First-principles data

| Crystal | Case | Method | Remark | Initial-state component of the Zn 2p binding-energy shift, referenced to the average peak position inside the pristine a-InGaZn4O7 [eV] | Final-state term in ΔEB(Zn 2p), taking the interior mean of the defect-free amorphous InGaZn4O7 as zero [eV] |
|---|---|---|---|---|---|
| amorphous Al2O3 on amorphous InGaZn4O7 | Zn atom (bonded to 4 O at 1.90 to 2.16 Å and 1 Zn at 2.69 Å; 4.4 Å from the defect's centre; 4.4 Å into the amorphous InGaZn4O7 from the interface) at C on O's site with added H (charge +4; spin moment 1 μB; 1.6 Å into the amorphous InGaZn4O7 from the interface) in a stack | PBEsol ΔSCF on HSE06 geometries | atoms' shifts narrowly missed their lab check; one small model of the interface; includes a wider rearrangement of the stack; a lower structure may be missing | 1.07 | -0.18 |